First-principles data

CaBiSbTiO6 in R3; MS1; computed electronic band gap 2.51 eV
Fr2In2I3Br in Pm; mTASK; CBM effective mass 0.58 mₑ
famatinite (Cu3SbS4), +1% [100] uniaxial strain; DFT (PBEsol); density of states N(E) averaged over approximately EF ± 0.2 eV 0.270 states/eV per atom; E(ε) − E(0) 0.305 meV atom⁻¹; longitudinal stress in uniaxial tension (+) or compression (−) 0.498 GPa
CaZn3W4O16 in P2; r2SCAN meta-GGA; average Ca-site bond length (6 nearest neighbors) 2.260 Å
RuCuZn2 in P4/mmm; MACE-MPA-0 (machine-learned potential); wavenumber of the lowest-lying optical phonon at the Brillouin zone centre (negative if imaginary) 117.0 cm^-1
Ga2Al2N3As in P3m1, +2% equibiaxial strain in (0001); r2SCAN meta-GGA; cell volume per atom 13.6 A^3/atom
TiAuZn2 in P4/mmm; DFT (PBEsol); cell volume per atom 15.2 A^3/atom
ordered In0.8Al0.2Sb in I-4; SevenNet-0 (machine-learned potential); cell volume per atom 35.3 A^3/atom